First-principles data

Within PBEsol, silver on the platinum site ($\mathrm{Ag_{Pt}}$) (site 1 of 4) in Sc$_{2}$Pt$_{9}$Ni (space group P4/mmm, No. 123) (1 out of 18) is found to have a lattice constant a of 3.923 Å, a lattice constant c of 11.72 Å, a mean distance from the doped site to its 12 nearest neighbours of 2.748 Å and a change in volume per atom of 0.459 %.
HfGe$_{5}$N$_{8}$ (space group R$\bar{3}$m, No. 166) was studied in r2SCAN, where its lattice constant a equals 5.934 Å and its lattice constant c equals 14.55 Å.
Within r2SCAN, Ti$_{2}$Ag (space group I4/mmm, No. 139) is found to have a lattice constant a of 2.933 Å, a lattice constant c of 11.91 Å, a density of 6.600 g/cm³, a mean distance to the nearest neighbour of 2.830 Å and a shortest distance between two atoms of 2.789 Å. In experiments on it, a = 2.96, c = 11.85 Å (MoSi2 type (C11b), converted to the accepted unit cell).
Within r2SCAN, HfMo$_{2}$CrN$_{4}$ (space group Pm, No. 6) is found to have a lattice constant a of 5.072 Å, a lattice constant b of 2.937 Å and a lattice constant c of 11.00 Å.
Ti$_{3}$InN (space group C2/m, No. 12) was studied in r2SCAN, where its lattice constant a equals 9.874 Å, its lattice constant b equals 4.148 Å and its lattice constant c equals 8.099 Å.
Within r2SCAN, Y$_{2}$MnNi$_{4}$P$_{3}$ (space group P$\bar{4}$m2, No. 115) is found to have a lattice constant a of 3.857 Å and a lattice constant c of 9.652 Å.
Rb$_{3}$TeF (space group Pm$\bar{3}$m, No. 221) was studied in r2SCAN, where its lattice constant a equals 5.523 Å.
Zr$_{2}$PdSe$_{6}$ (space group C2/m, No. 12) was studied in r2SCAN, where its lattice constant a equals 10.43 Å, its lattice constant b equals 3.738 Å, its lattice constant c equals 10.70 Å, its density equals 6.416 g/cm³, its mean distance to the nearest neighbour equals 2.539 Å and its β of the conventional cell equals 108.8 °.
Within r2SCAN+D3(BJ), selenium on the sulfur site ($\mathrm{Se_{S}}$) (site 3 of 6) in HfTaSnS$_{6}$ (space group P3m1, No. 156) (1 out of 24) is found to have a lattice constant a of 3.559 Å, a lattice constant c of 17.78 Å, a mean distance from the doped site to its 3 nearest neighbours of 2.645 Å and a change in volume per atom of 0.710 %.
Within rVV10, vanadium on the manganese site in MnI$_{4}$ (space group P$\bar{1}$, No. 2) (1 out of 6) is found to have a lattice constant a of 6.888 Å, a lattice constant b of 7.484 Å, a lattice constant c of 7.493 Å, a mean distance from the doped site to its 6 nearest neighbours of 2.748 Å and a change in volume per atom of 0.099 %.
Ga substituting for Mo in beta-MoSi2 (space group P6222) (1 in 9) was studied in r2SCAN, where its lattice constant a equals 4.616 Å, its lattice constant c equals 6.564 Å, its mean distance from the doped site to its 10 nearest neighbours equals 2.657 Å and its change in volume per atom equals 1.535 %.
Sn substituting for Si (site 2 of 2) in kyanite (Al2SiO5) (space group P-1) (1 in 4) was studied in HSE06, where its lattice constant a equals 5.616 Å, its lattice constant b equals 7.234 Å, its lattice constant c equals 7.989 Å, its mean distance from the doped site to its 4 nearest neighbours equals 1.907 Å and its change in volume per atom equals 4.044 %.
Within r2SCAN, Ir$_{2}$PtCuAl$_{8}$ (space group P422, No. 89) is found to have a lattice constant a of 5.954 Å and a lattice constant c of 5.261 Å.
Within r2SCAN, PtCu$_{6}$ (space group P$\bar{1}$, No. 2) is found to have a lattice constant a of 2.677 Å, a lattice constant b of 4.465 Å, a lattice constant c of 7.441 Å, a density of 11.29 g/cm³, a mean distance to the nearest neighbour of 2.508 Å and a mean distance from Pt to its 12 nearest neighbours of 2.618 Å.
Scandium on the zirconium site ($\mathrm{Sc_{Zr}}$) in Zr$_{2}$Ir$_{6}$B (space group P4/mmm, No. 123) (1 out of 8) was studied in r2SCAN, where its lattice constant a equals 4.077 Å, its lattice constant c equals 7.958 Å, its mean distance from the doped site to its 12 nearest neighbours equals 2.865 Å and its change in volume per atom equals -0.291 %.
Iron on the nickel site ($\mathrm{Fe_{Ni}}$) in Ni$_{2}$Cu$_{4}$Al$_{9}$ (space group P$\bar{3}$m1, No. 164) (1 out of 6) was studied in r2SCAN, where its lattice constant a equals 4.085 Å, its lattice constant c equals 14.72 Å, its mean distance from the doped site to its 11 nearest neighbours equals 2.526 Å and its change in volume per atom equals 0.066 %.
Within r2SCAN, Sr$_{2}$Pt$_{4}$NiSi$_{3}$ (space group P$\bar{4}$m2, No. 115) is found to have a lattice constant a of 4.276 Å and a lattice constant c of 9.919 Å.
Within r2SCAN, Mg substituting for Ti (site 1 of 2) in Ti3Sn (space group I4/mmm) (1 in 27) is found to have a lattice constant a of 4.055 Å, a lattice constant c of 8.763 Å, a mean distance from the doped site to its 12 nearest neighbours of 2.967 Å and a change in volume per atom of 0.362 %.
Within r2SCAN, MgZn$_{5}$SSe$_{5}$ (space group Cm, No. 8) is found to have a lattice constant a of 17.45 Å, a lattice constant b of 4.001 Å and a lattice constant c of 8.024 Å.
In$_{3}$GaTeSe$_{3}$ (space group Pm, No. 6) was studied in r2SCAN+D3(BJ), where its lattice constant a equals 6.985 Å, its lattice constant b equals 4.040 Å, its lattice constant c equals 8.790 Å, its density equals 5.400 g/cm³, its mean distance to the nearest neighbour equals 2.598 Å and its β of the conventional cell equals 105.1 °.
Lithium on the silver site ($\mathrm{Li_{Ag}}$) (site 6 of 6) in Ag$_{2}$Cu (space group P3m1, No. 156) (1 out of 24) was studied in r2SCAN, where its lattice constant a equals 2.818 Å, its lattice constant c equals 20.14 Å, its mean distance from the doped site to its 12 nearest neighbours equals 2.788 Å and its change in volume per atom equals -0.607 %.
Hf substituting for Sc (site 1 of 3) in Sc3ZrGe2C2 (space group P3m1) (1 in 12) was studied in r2SCAN, where its lattice constant a equals 3.331 Å, its lattice constant c equals 13.78 Å, its mean distance from the doped site to its 3 nearest neighbours equals 2.243 Å and its change in volume per atom equals -0.308 %.
Phosphorus on the bismuth site ($\mathrm{P_{Bi}}$) in InBi (space group P4/nmm, No. 129) (x_P = 12.5%) was studied in PBEsol, where its lattice constant a equals 4.855 Å, its lattice constant c equals 4.829 Å, its mean distance from the doped site to its 4 nearest neighbours equals 2.721 Å and its change in volume per atom equals -2.503 %.
As substituting for Zn in wurtzite ZnO (space group P63mc) (1 in 24) was studied in r2SCAN, where its lattice constant a equals 3.252 Å, its lattice constant c equals 5.221 Å, its mean distance from the doped site to its 4 nearest neighbours equals 2.067 Å and its change in volume per atom equals 1.612 %.
Within r2SCAN+rVV10, MnAsSe4 (space group P-1) is found to have a lattice constant a of 3.585 Å, a lattice constant b of 6.274 Å, a lattice constant c of 6.281 Å, a density of 5.537 g/cm³, a mean distance to the nearest neighbour of 2.489 Å and a mean distance from Se to its 3 nearest neighbours of 2.534 Å.
Within r2SCAN, mercury on the copper site ($\mathrm{Hg_{Cu}}$) in hexagonal β-CuCNS (1 out of 8) is found to have a lattice constant a of 3.905 Å, a lattice constant c of 11.02 Å, a mean distance from the doped site to its nearest neighbour of 2.429 Å and a change in volume per atom of 7.252 %.
Al substituting for Ga in Ca2AuGa (space group Fm-3m) (1 in 8) was studied in r2SCAN, where its lattice constant a equals 7.263 Å, its mean distance from the doped site to its 8 nearest neighbours equals 3.181 Å and its change in volume per atom equals 0.342 %.
Within r2SCAN, titanium on the magnesium site ($\mathrm{Ti_{Mg}}$) in B3 MgSe (1 out of 27) is found to have a lattice constant a of 5.952 Å, a mean distance from the doped site to its 4 nearest neighbours of 2.602 Å and a change in volume per atom of 0.232 %.
Within r2SCAN, antimony on the bismuth site ($\mathrm{Sb_{Bi}}$) in NiPtBi$_{2}$O$_{8}$ (space group P2/m, No. 10) (1 out of 4) is found to have a lattice constant a of 4.643 Å, a lattice constant b of 6.544 Å, a lattice constant c of 4.668 Å, a mean distance from the doped site to its 6 nearest neighbours of 2.016 Å and a change in volume per atom of -2.170 %.
Arsenic on the nitrogen site ($\mathrm{As_{N}}$) (site 2 of 3) in ScIn$_{5}$N$_{6}$ (space group P31m, No. 157) (1 out of 18) was studied in r2SCAN, where its lattice constant a equals 6.198 Å, its lattice constant c equals 5.761 Å, its mean distance from the doped site to its 4 nearest neighbours equals 2.507 Å and its change in volume per atom equals 3.506 %.
Sb substituting for Bi in Ba2In2Bi2P (space group C2/m) (1 in 8) was studied in r2SCAN, where its lattice constant a equals 13.16 Å, its lattice constant b equals 4.362 Å, its lattice constant c equals 8.680 Å, its mean distance from the doped site to its 5 nearest neighbours equals 3.271 Å and its change in volume per atom equals -0.618 %.
Oxygen on the nitrogen site ($\mathrm{O_{N}}$) (next to 3 Ca and 3 Zr) in Ca$_{4}$Zr$_{3}$TaN$_{8}$ (space group R$\bar{3}$m, No. 166) (1 out of 16) was studied in r2SCAN, where its lattice constant a equals 6.535 Å, its lattice constant c equals 16.70 Å, its mean distance from the doped site to its 6 nearest neighbours equals 2.374 Å and its change in volume per atom equals -0.329 %.